Calculated properties

Crystal & Symmetry & System & Functional & Change in volume [%] \\
\hline
Ge$_2$SiC & P-6m2, No. 187 & pressurized to 6 GPa & rev-vdW-DF2 & -18.67 \\
intermetallic Cu$_2$In$_5$ & I4/mmm, No. 139 & pressurized to 4 GPa & DFT-PBE & -6.883 \\
Ag$_2$KPS$_4$ & I-42m, No. 121 & pressurized to 2 GPa & DFT-PBEsol & -4.576 \\
ordered GaP$_{0.8}$As$_{0.2}$ & R3m, No. 160 & pressurized to 1 GPa & DFT-PBEsol & -1.176 \\
La2AlGaO6 & R-3 & at 20 GPa & DFT-PBE & -9.054 \\
Bi$_2$Na$_2$SO$_3$ & Imm2, No. 44 & pressurized to 2 GPa & DFT-PBE & -4.898 \\
ordered In$_{0.25}$Ga$_{0.75}$Te$_{0.25}$Se$_{0.75}$ & P3m1, No. 156 & pressurized to 3 GPa & PBE+D3(BJ) & -8.085 \\
CdAlInTe4 & I-4 & at 3 GPa & DFT-PBEsol & -7.840 \\